Computed values

unsupported (100) nanosheet comprising 8 cationic layers of t-ZrO2 (P42/nmc), each surface loses 2 O per 37 Å² cell and gains 2 F per O lost, hkl referred to a 3.6 × 3.6 × 5.2 Å cell | LDA on r2SCAN+rVV10 geometries (remark: not checked against measurements; it may have no barrier to the lower form; only metastable) | surface energy (mean of both faces, relative to the crystal and free HF and H2O at 0 K): -0.38 J/m2 | energy relative to the bulk monoclinic (P21/c) phase and free HF and H2O at 0 K: -57.2 meV per cation | magnitude of the difference between its faces' vacuum levels: 0.00 eV
unsupported (100) nanosheet comprising 7 cationic layers of t-Hf0.5Zr0.5O2 (P42/nmc), indexing cell: 3.6 × 3.6 × 5.2 Å, cation order: alternating Hf/Zr planes, adsorbates: none | one-shot HSE06 on r2SCAN+rVV10 orbitals and geometries (remark: not checked against measurements; it may have no barrier to the lower form; only metastable) | surface energy (mean of both faces): 1.56 J/m2
a free-standing (110) film of 6 cation layers cut from tetragonal (P42/nmc) HfO2, indexed on a 3.6 × 3.6 × 5.2 Å cell, with 2 × (O added as a peroxide) on each face per 26 Å² cell | LDA on r2SCAN+rVV10 geometries (remark: not checked against measurements; it may have no barrier to the lower form; only metastable) | surface energy (mean of both faces, relative to the crystal and free O2 at 0 K): 1.55 J/m2 | energy relative to the bulk monoclinic (P21/c) phase and free O2 at 0 K: 534.8 meV per cation | magnitude of the difference between its faces' vacuum levels: 0.01 eV